DFT results

WMoRuCo5 [Amm2] | hybrid DFT (HSE06) | density of states within about 0.4 eV of the Fermi level: 0.487 states/eV per atom
orthorhombic vanadium tungsten oxide VW3O8 [Immm, no. 71] | DFT (r2SCAN) | density of states within about 0.4 eV of the Fermi level: 0.333 states/eV per atom | spin polarisation near the Fermi level: -17.97 % | largest spin moment on one atom: 1.560 μB